Task: estimate the PBEsol result for the (110) surface of MnZn (space group Pm-3m) (4.2 Å film).
Answer: mean nearest-neighbour distance 2.579 Å, separation of the film's two opposite outermost atomic planes 2.682 Å and minimum distance between any two atoms 2.579 Å

Task: estimate the PBEsol result for HfWN2 (space group P-3m1).
Answer: ΔEf -0.97 eV atom⁻¹

Task: estimate the WC result for CsRbO2 (space group Pmmn, orthorhombic).
Answer: calculated bandgap energy 1.87 eV

Q: What does PBE give for the CdZnO2(11-20) surface (space group R3m, rhombohedral) (6.9 Å film)?
A: The E_vac − E_CBM is 4.82 eV.

Q: What does LDA (VWN) give for the (110) surface of TiTaRu2 (space group Fm-3m) (4.4 Å film) (remark: doubtful: it includes the strain energy of another functional's geometry)?
A: The surface energy γ is 2.52 J/m².

Q: What does PBE+D3(BJ) give for a sheet of Bi2BrI5 (space group Cm) (4 layers)?
A: The calculated bandgap energy is 2.13 eV.

Q: What does PET-MAD-S 1.6 (machine-learned potential) give for Sr4AlIn3Sn4 (space group P3m1, trigonal)?
A: The mean atomic volume is 30.9 Å³ per atom.

Task: estimate the PBE result for Ta-site Ti (Ti_{Ta}) in Ta2O5 (tantalum(V) oxide) (space group Cmmm, orthorhombic) (1 in 8).
Answer: substitutional energy 1.84 eV